Simulation summary

Formula & Symmetry & System & Theory & Remark & Formation energy [eV] \\
\hline
SnGe5SSe5 & No. 6 & neutral Se vacancy (site 5 of 5), 24 atoms per supercell, pure elements as reference & DFT-r2SCAN & - & 2.5 \\
MgY2AlN & No. 123 & neutral Y-on-Al antisite, 30 atoms per supercell, pure elements as reference & DFT-HSE06 & doubtful: it includes the strain energy of another functional's geometry & 4.5 \\